* calcium rhodium oxide CaRhO3 (space group Cmcm, no. 63): r2SCAN meta-GGA EFG Vzz (Ca) 0.65 ×10²¹ V/m², asymmetry parameter of the electric field gradient at Ca 0.63, absolute value of the nuclear quadrupole coupling constant of calcium 0.639 MHz, highest NQR transition frequency for Ca 0.131 MHz, EFG Vzz (Rh) -5.34 ×10²¹ V/m², asymmetry parameter of the electric field gradient at Rh 0.16
* Mg6AuSn intermetallic (space group P4/mmm, no. 123): r2SCAN meta-GGA number of 5d electrons per gold atom in filled states 9.8, band center ε_5d − EF of occupied Au states -5.07 eV, number of 5s electrons per tin atom in filled states 1.8, band center ε_5s − EF of occupied Sn states -7.55 eV, number of 5p electrons per tin atom in filled states 4.2, band center ε_5p − EF of occupied Sn states -2.77 eV
* La5Si3C (space group P63/mcm, no. 193): r2SCAN meta-GGA number of 5d electrons per lanthanum atom in filled states 2.0, number of 4f electrons per lanthanum atom in filled states 0.2, band center ε_4f − EF of occupied La states -0.94 eV, number of 3p electrons per silicon atom in filled states 3.0, band center ε_3p − EF of occupied Si states -1.23 eV, number of 2p electrons per carbon atom in filled states 3.2
* Sr2Bi2O5 (space group P21/m): r2SCAN meta-GGA number of 6s electrons per bismuth atom in filled states 1.5, bismuth 6s band centre (filled states only, valence band top at zero) -8.21 eV, number of 6p electrons per bismuth atom in filled states 1.6, bismuth 6p band centre (filled states only, valence band top at zero) -2.94 eV, number of 2p electrons per oxygen atom in filled states 5.1, oxygen 2p band centre (filled states only, valence band top at zero) -1.72 eV
* Sc2AgZn3 intermetallic (space group Pmm2, no. 25): r2SCAN meta-GGA ⟨V_Bader⟩(Sc) 12.0 Å3, ⟨V_Bader⟩(Ag) 23.3 Å3, ⟨V_Bader⟩(Zn) 19.6 Å3
* Ba2GeS3F2 (space group Pnma, no. 62): r2SCAN meta-GGA mh* along a 0.65 m₀, effective mass of holes in the c direction 3.3 m₀, hole mass along the b-axis 29 m₀
* Mg2FePt9 intermetallic (space group P4/mmm, no. 123): r2SCAN meta-GGA first-neighbor distance r(Fe–Pt) 2.73 angstrom, NN Pt–Pt separation 2.73 angstrom, first-neighbor distance r(Mg–Pt) 2.77 angstrom
* SrCa2Zn intermetallic (space group P4mm, no. 99): r2SCAN meta-GGA number of 3d electrons per zinc atom in filled states 10, band center ε_3d − EF of occupied Zn states -7.11 eV